According to r²SCAN, a neutral boron-site vacancy in CaRh2B2 (Fddd) (in the boron-rich limit) has a formation energy E_f of 1.8 eV.
According to r²SCAN+rVV10, the (101) surface of Cs4TlSbCl12 (I41/amd) (ending in Cl (out of TlCl4) over half a plane of Cl, SbCl2 (out of SbCl3) and Cl, from the bulk band edges) has an E_vac − E_VBM of 7.0 eV.
According to r²SCAN, a dilute Si solute in hcp Hf (P63/mmc) (remark: it replaces Hf) has a heat of solution with respect to the pure elemental solute of -0.60 eV, a ΔH_soln (at solute saturation) of 1.77 eV and a change in volume on solute incorporation of -12.0 Å³ per solute atom.
According to r²SCAN on a learned potential's paths, nickel hopping between interstitial positions in YMgNi2 (Amm2) (path: the easiest) has a diffusion energy barrier of 0.32 eV.
At the r²SCAN level, a neutral oxygen-site vacancy in Ba2Hf7O16 (R-3) (Wyckoff 6c, x = 0, y = 0, z = 0.43, oxygen-rich) shows a formation energy E_f of 6.6 eV.
At the r²SCAN level, the (100) face of CaPtO3 (Cmcm) (terminated by CaPtO3 over CaPtO3, from the bulk band edges) shows an E_vac − E_VBM of 4.8 eV.
At the r²SCAN level, the (001) face of Co2Ni (Cmcm) (terminated by Co2Ni over Co2Ni) shows a γ_surf of 2.3 J/m^2.
According to r²SCAN, the (10-10) surface of GdAuSn (P63mc) (ending in AuSn over 2 Gd) has a scalar surface stress ½ Tr f (positive if tensile) of 1.3 N/m.